Calculated properties

beta-SiC by PET-OMAD-S (machine-learned potential) -> bulk modulus B$_{0}$ 213 GPa [observed: bulk modulus 210 GPa (β (cubic))]
Sn$_{3}$SiO$_{8}$ (space group Cmmm), ε$_{biax}$ = +1% in the (100) plane by MACE-MPA-0 (machine-learned potential) -> elastic strain energy 3.111 meV/atom, average in-plane normal stress (+ tensile, − compressive) 4.337 GPa
YAlO$_{3}$ (space group Imma) by DFT-LDA (remark: doubtful: it includes the strain energy of another functional's geometry) -> enthalpy of formation -3.7 eV/atom [observed: YAlO3 (perovskite, Pnma): formation enthalpy -1813.4 kJ/mol (298 K)]
TaMoSe$_{4}$, ultrathin sheet, strained +2.4% along both in-plane axes by PBE+rVV10L -> average DOS within approximately ±0.2 eV of the Fermi level 0.523 states/eV per atom
Cr$_{2}$PI (space group P3m1) by rev-vdW-DF2 -> volume 20 Å³ per atom
NaI3 (space group I4/mmm) by vdW-DF (remark: doubtful) -> average DOS within approximately ±0.2 eV of the Fermi level 0.621 states/eV per atom
In$_{2}$Al$_{2}$AsPSb$_{2}$ (space group Pmm2), uniaxially strained by -4.5% along [100] by GGA-PBE -> a-axis lattice constant 4.107 Å, cell length b 4.383 Å, c-axis lattice parameter 12.54 Å, D$_{calc}$ 4.655 g cm⁻³, average nearest-neighbor distance ⟨d$_{NN}$⟩ 2.562 Å, shortest In–X distance (X in the first shell) 2.622 Å
Zr$_{2}$HfTiO$_{8}$ (space group P1), ε$_{biax}$ = +0.5% in the (100) plane by DFT-LDA -> volume 11 Å³ per atom